DFT results

ZnTe [F-43m], vacancy of Te next to interstitial H, charge +1, C2v symmetry, atom: the defect's H, with 2 Zn as neighbours
functional: r2SCAN
bond angle Zn-H-Zn: 145 degrees